## SbAlNAs (space group P3m1, no. 156)
SCAN results
remark: doubtful
density of states within about 0.4 eV of the Fermi energy: 0.125 states/eV per atom

## ordered Hf0.5Ti0.5H2 (space group P4/mmm, no. 123), superlattice period 1 + 1
TPSS results
density of states within about 0.4 eV of the Fermi energy: 0.304 states/eV per atom

## MoGeSi (space group I4mm, no. 107)
DFT-LDA results
density of states within about 0.4 eV of the Fermi energy: 0.187 states/eV per atom

## TiCrN2 (space group P4/mmm, no. 123), superlattice period 1 + 1
vdW-DF-C09 results
density of states within about 0.4 eV of the Fermi energy: 0.454 states/eV per atom
spin polarisation in the vicinity of the Fermi level: 14.54 %
maximum atom-resolved spin moment: 2.299 μ_B